DFT results

Tl2PaI4Br2 [No. 12]
functional: r²SCAN+rVV10
E_f: -1.1 eV/atom

USe2O7 [P-1]
functional: r²SCAN+rVV10
distance between the nearest selenium and oxygen atoms: 1.66 Å
distance between the nearest uranium and oxygen atoms: 1.78 Å